Calculated properties

[DFT-PBEsol] Au4Ag7Sb (C2/m, No. 12), (100) slab, 13.0 Å thick film: surface energy per unit area = 1.11 J/m^2
[BEEF-vdW] Sc3ZrN4 (Cmmm, No. 65), neutral Va(Zr), vs. pure elements, 32 atoms/cell (remark: doubtful: it includes the strain energy of another functional's geometry): formation energy E_f = 5.05 eV
[r2SCAN+rVV10] Cr5Fe3 (Cmmm, No. 65) (remark: doubtful: the run may have ended in a false, metastable or unconverged electronic or spin state): formation enthalpy = 0.18 eV atom⁻¹
[AM05] ordered Ba0.5Ca0.5SnO3 (Pmn2_1, No. 31), neutral Va(O) (site 1 of 4), vs. pure elements, 40 atoms/cell (remark: doubtful: it includes the strain energy of another functional's geometry): formation energy E_f = 3.66 eV
[r2SCAN+SOC] Hf2TiC3 (P-3m1, No. 164), B(C) (site 3 of 4), substitution level 1/24 (remark: doubtful: it includes the strain energy of another functional's geometry): energy of substitution = 1.49 eV
[DFT-PBEsol] CaCrF6 (R-3), Bi substituting for Ca, 1 in 4: electronic density of states near the Fermi level (within about 0.4 eV) = 0.467 states/eV per atom, spin polarization around the Fermi energy = 100 %, total magnetic moment per cell = 9 Bohr magnetons, max. atomic spin moment m_s = 1.913 Bohr magnetons
[DFT-PBEsol] Sc3Sb2Te, (010) film, ≈12-Å-thick layer, film plane {110} in the underlying cubic frame: lattice parameter a = 4.105 Å, b-axis lattice constant = 7.104 Å, average distance from each atom to its closest neighbor = 2.864 Å, geometric thickness (center to center of the outermost atoms) = 10.68 Å
[DFT-r2SCAN] YCdGa (Cmcm, No. 63): electronic density of states near the Fermi level (within about 0.4 eV) = 0.493 states/eV per atom
[r2SCAN+D3(BJ)-ATM] SrPtWO6 (P312), neutral O vacancy, 27-atom cell, from the pure elements: formation energy E_f = 2.42 eV
[rev-vdW-DF2] Pd2NiTe6 (P-31m, No. 162), neutral Va(Te), vs. pure elements, 27 atoms/cell (remark: doubtful: it includes the strain energy of another functional's geometry): formation energy E_f = 1.51 eV
[PET-OMat-S (machine-learned potential)] V2Se3 (P2_1/m, No. 11), P(Se) (3-fold site), substitution level 1/18: energy of substitution = 0.89 eV
[PET-OMat-S (machine-learned potential)] NbAu4 (I4/mmm, No. 139): single-crystal elastic constant C44 = 30.51 GPa, Poisson's ratio (Voigt–Reuss–Hill average) = 0.407, aggregate compressional wave velocity V_P = 3.321 km/s, aggregate shear-wave velocity V_S = 1.315 km/s, elastic Debye temperature θ_D = 169.5 K